Simulation summary

| compound | space group | case | theory | result |
|---|---|---|---|---|
| CdZnSb4 | F222 | - | hybrid DFT (HSE06) | calculated least direct gap 0.60 eV |
| tetragonal LuFe2B2 | I4/mmm, #139 | - | DFT (r2SCAN) | largest atomic moment 1.88 μB; magnetisation 0.70 T; size of the spin polarisation at Fermi level 29 %; lead of parallel spins over the best other order 7 meV per magnetic atom |
| wolframite-type scandium tantalate | P2/c, #13 | - | r2SCAN, of the electrons alone, at long wavelengths | refractive index 2.159; birefringence 0.099 |
| trigonal Ta3C2S2 | P-3m1, #164 | - | DFT (r2SCAN) | net magnetic moment 0.0 μB per atom |
| orthorhombic Cs2SiP2 | Ibam, #72 | temperature: 300 | Boltzmann equation in PET-MAD, on a structure that the potential relaxed and DFT didn't | mean lattice thermal conductivity at 300 K by the Boltzmann equation in a learned potential 1.88 W/(m K); lattice thermal conductivity in its best direction at 300 K by the Boltzmann equation in a learned potential 4.44 W/(m K); lattice thermal conductivity in its worst direction at 300 K by the Boltzmann equation in a learned potential 0.46 W/(m K); ratio of the best direction's lattice thermal conductivity to the worst's at 300 K by the Boltzmann equation in a learned potential 9.62; mean lattice thermal conductivity with one isotope of each element at 300 K by the Boltzmann equation in a learned potential 1.89 W/(m K); mean width of the phonons, as a share of their frequency, at 300 K by the Boltzmann equation in a learned potential 2.6 % |
| rhombohedral beryllium titanate | R3c, #161 | - | DFT (r2SCAN) | density 3.84 g/cm³; energy above competing phases 142 meV/atom; cohesive energy 6.45 eV/atom |
| hexagonal UIr3B2 | P6/mmm, #191 | - | r2SCAN+rVV10 | spin polarisation of the current, negative for the minority spin -13 %; root-mean-square Fermi velocity 4.17 10⁵ m/s; lowest plasma frequency of any direction 2.84 eV; resistivity times mean free path 15.0 10⁻¹⁶ Ω m²; resistivity times mean free path, along the best axis 8.2 10⁻¹⁶ Ω m²; resistivity times mean free path, along the worst axis 25.5 10⁻¹⁶ Ω m² |
| tetragonal K2NiF5 | P4/mmm, #123 | - | r2SCAN+U | formation energy -2.6 eV per atom |
| rhombohedral Li3BiTe3 | R-3, #148 | - | r2SCAN+rVV10 | volume 29 Å³ per atom |
| hexagonal TaHS2 | P63/mmc, #194 | - | hybrid DFT (HSE06) | calculated band gap 2.6 eV |
| orthorhombic BeBrCl | Pmm2, #25 | - | hybrid DFT (HSE06) | calculated band gap 5.1 eV |
| orthorhombic K2LiGaBi2 | Ibam, #72 | - | hybrid DFT (HSE06) | calculated band gap 0.6 eV |